Computed values

Li2Ga2GeS6 (space group Fdd2); r2SCAN; vibrational Helmholtz energy A_vib at 50 K: 42 meV/atom; vibrational Helmholtz energy A_vib at 100 K: 39 meV/atom; vibrational Helmholtz energy A_vib at 200 K: 23 meV/atom; vibrational Helmholtz energy A_vib at 298 K: -1 meV/atom; vibrational Helmholtz energy A_vib at 600 K: -118 meV/atom; vibrational Helmholtz energy A_vib at 1000 K: -332 meV/atom